DFT results

We ran DFT-PBEsol on a (110)-oriented surface of VIrCoAl (space group F-43m) (8.3-Å-thick slab) and found that its computed electronic band gap is 0.0 eV. When a (100)-oriented surface of Zr5Cu2Al (space group I4/mmm) (10.7-Å-thick slab) is calculated with DFT-HSE06, the computed electronic band gap is 0.0 eV.